First-principles data

With r²SCAN with HSE06 band edges, we obtain for Ti2In5/InAlAs2(001) (remark: this method failed its lab check) a Schottky barrier to the conduction band of 0.46 eV and a Schottky barrier to the valence band of 0.90 eV.

With r²SCAN with HSE06 band edges, we obtain for TaC/SiGe(100) (remark: this method failed its lab check) a Schottky barrier to the conduction band of 0.66 eV and a Schottky barrier to the valence band of 0.38 eV.

Calculations on P4/mmm TiAl(101) on P63/mmc LiO(10-10) with r²SCAN+rVV10 with HSE06 band edges (remark: this method failed a lab check: a barrier's change between two metals on one substrate) yield a Schottky barrier to the conduction band of 2.13 eV and a Schottky barrier to the valence band of 2.23 eV.

Calculations on the V(110)/CaTiO3(001) interface with r²SCAN+rVV10 with HSE06 band edges (remark: the interface didn't stay intact) yield a Schottky barrier to the conduction band of -0.03 eV.